Calculations on BaLaTe2 [No. 166] (+2% equibiaxial strain in (0001)) with r²SCAN yield a unit-cell parameter a of 4.823 Å, a lattice parameter c of 23.25 Å, a ρ_calc of 5.652 g/cm³, an average distance from each atom to its closest neighbor of 3.349 Å, a shortest center-to-vertex distance in the La coordination polyhedron of 3.303 Å and a maximum first-shell La–neighbour separation r_max of 3.303 Å.

With HSE06, we obtain for Ga2AlN2P [No. 156] a lowest optical phonon frequency at Γ (imaginary shown as negative) of 94.94 cm-1.

With PBEsol, we obtain for BaZnOTe [P63mc] a lowest optical phonon frequency at Γ (imaginary shown as negative) of 38.50 cm-1, an average ε_∞ of 6.252, a long-wavelength index of refraction (isotropic average) of 2.500 and a refractive index difference n_e − n_o of -0.368.

With LDA, we obtain for Mn2FeSi [No. 123] a mean density of states in a window of roughly ±0.2 eV centred on E_F of 0.976 states/eV per atom, a Fermi velocity averaged over the Fermi surface of 2.665 10⁵ m/s, a spin polarization ratio near the Fermi energy of -8.45 % and a highest spin moment of any atom of 1.921 Bohr magnetons.

Calculations on BaAu3Si [No. 160] with PBEsol (remark: doubtful: the cell is unstable against strain in DFT) yield an elastic constant C11 of 117.8 GPa, an elastic constant C12 of 109.4 GPa, an elastic constant C13 of 58.70 GPa, an elastic constant C33 of 97.05 GPa and an elastic constant C44 of -2.87 GPa.

With PBEsol, we obtain for Ga3Al2N2As3 [I-4m2] an enthalpy of formation of -0.31 eV/atom.

Calculations on Ag4SnSb [No. 123] with HSE06 yield a lowest optical phonon frequency at Γ (imaginary shown as negative) of 45.64 cm-1.

Calculations on SrMgZn2H4F4 [No. 65] with DD-RSH-CAM yield a theoretical band gap of 7.16 eV.

With AK13, we obtain for Zn2PbGeP4 [I-4] a directionally averaged hole effective mass (harmonic mean) of 0.212 m_e.

Calculations on NbW2Pt3 [No. 123] with r²SCAN yield a mean density of states in a window of roughly ±0.2 eV centred on E_F of 0.691 states/eV per atom, a ħω_p (directional average) of 6.031 eV, an intraband plasma frequency ω_p (E ∥ ab) of 6.435 eV, an orientation-averaged ρλ product of 8.684 10⁻¹⁶ Ω m² and a product of resistivity and electron mean free path in the ab plane of 7.631 10⁻¹⁶ Ω m².

With r²SCAN+rVV10, we obtain for CdB2PbO6 [No. 148] an enthalpy of formation of -1.94 eV/atom.

With optB88-vdW, we obtain for Sr2Mg4Pt2SnPb [No. 38] a mean density of states in a window of roughly ±0.4 eV centred on E_F of 0.578 states/eV per atom.

With PBEsol, we obtain for ZrTiCl4F2 [No. 139] a mean density of states in a window of roughly ±0.4 eV centred on E_F of 0.484 states/eV per atom, a spin polarization ratio near the Fermi energy of 57.83 %, a G_VRH of 28.33 GPa, an isotropic Young's modulus in the Voigt–Reuss–Hill (VRH) scheme of 72.97 GPa, a largest normal-mode wavenumber at the simulation cell's Brillouin-zone center of 495.6 cm-1 and a highest spin moment of any atom of 1.013 Bohr magnetons.

With r²SCAN, we obtain for Hf6CuAg5 [No. 35] a unit-cell parameter a of 4.809 Å, a b lattice parameter of 14.42 Å, a lattice parameter c of 6.546 Å, a ρ_calc of 12.25 g/cm³ and an average distance from each atom to its closest neighbor of 2.825 Å.

With SevenNet-l3i5 (machine-learned potential), we obtain for Zn6TiO8 [No. 225] (remark: without LO-TO splitting) a highest Γ-point phonon frequency of 587 cm-1.

With AM05, we obtain for Pb2Mg2S3Se [No. 166] a directionally averaged hole effective mass (harmonic mean) of 0.298 m_e.

Calculations on SrCa2F6 [No. 162] with PET-MAD-S 1.6+D3(BJ) (machine-learned potential) yield an enthalpy of formation of -4.18 eV/atom.

With PBEsol, we obtain for BiGeTe2 [No. 166] an average volume per atom of 28.6 Å^3/atom.

Calculations on Ga2Al2As3Sb [Fmm2] with HISS yield a directionally averaged hole effective mass (harmonic mean) of 0.199 m_e.

With HSE06, we obtain for AgIn2Ga3S4Se4 [No. 3] an average distance from In to its 4 nearest neighbors of 2.510 Å and an average distance from Ga to its 4 nearest neighbors of 2.379 Å.

With r²SCAN, we obtain for CeTaSbO [No. 129] (remark: doubtful: the cell isn't fully relaxed) an enthalpy of formation of -1.85 eV/atom.

With r²SCAN, we obtain for Cu5In [No. 12] a lowest optical phonon frequency at Γ (imaginary shown as negative) of 75.78 cm-1.

Calculations on HgGaAlTe3Se [No. 1] with PBEsol+D3(BJ) yield an average volume per atom of 28.3 Å^3/atom.

Calculations on BeZn3S4 [No. 115] with PBEsol yield an average volume per atom of 17.9 Å^3/atom.